First-principles data

According to r2SCAN, monoclinic thorium titanate (C2/c, #15) has a √⟨u²⟩ per Cartesian component for Th at 0 K of 0.028 angstrom, a √⟨u²⟩ per Cartesian component for Ti at 0 K of 0.040 angstrom and a √⟨u²⟩ per Cartesian component for O at 0 K of 0.056 angstrom.